{"compound": "Lu2CN2O2", "space_group": "P63/mmc", "method": "HSE06", "theoretical band gap [eV]": 5.2}
{"compound": "HfBaAs2O8", "space_group": "C2/m", "system": "pressurized to 16 GPa", "method": "PBEsol", "volume [Å³/atom]": 12}
{"compound": "BiCrF6", "space_group": "R-3", "method": "PET-OMat-S (machine-learned potential)", "remark": "doubtful: it relaxed to a cell whose proportions differ from the given one's by over 8%", "volume [Å³/atom]": 17}
{"compound": "Zn4Pd6TiHf", "space_group": "I4/mmm", "method": "HSE06", "theoretical band gap [eV]": 0.0}
{"compound": "AgLaSb", "space_group": "I41md", "method": "r2SCAN", "volume [Å³/atom]": 28}
{"compound": "HfV3S3Se5", "space_group": "P3m1", "system": "on the lattice of HfSn3S3Se5", "method": "r2SCAN+D3(BJ)", "remark": "without LO-TO splitting", "top optical phonon [cm-1]": 299}
{"compound": "Ru2YP2", "space_group": "I4/mmm", "method": "PET-OMat-S (machine-learned potential)", "volume [Å³/atom]": 16}
{"compound": "CaSc2Au3", "space_group": "P4/mmm", "method": "r2SCAN", "density of states within about 0.2 eV of the Fermi level [states/eV per atom]": 0.626}
{"compound": "PbBeS2", "space_group": "C2/m", "method": "PBEsol", "mean distance from the Be site to its 6 nearest neighbours [Å]": 2.516}
{"compound": "GaAl2CuLa", "space_group": "I4mm", "method": "rMS-RPBEl", "energy of formation [eV/atom]": -0.6}
{"compound": "Hf3S2Se3Te", "space_group": "P3m1", "system": "biaxial ε∥ = -0.8%, (0001) plane", "method": "r2SCAN", "density of states within about 0.2 eV of the Fermi level [states/eV per atom]": 0.171}
{"compound": "W4MoTa3", "space_group": "Cmmm", "method": "HSE06", "remark": "doubtful: it includes the strain energy of another functional's geometry", "energy of formation [eV/atom]": -0.1}
{"compound": "FeRuTiSc", "space_group": "F-43m", "method": "AM05+SOC", "net moment [μB/atom]": 0.1}
{"compound": "Ga3NPAs", "space_group": "Imm2", "method": "HSE06", "theoretical band gap [eV]": 0.6}
{"compound": "CsTl2NbTe4", "space_group": "I-42m", "method": "r2SCAN", "hole mass (harmonic mean over directions) [m_e]": 0.538}
{"compound": "GaCdZr4", "space_group": "I422", "method": "PBEsol", "volume [Å³/atom]": 21}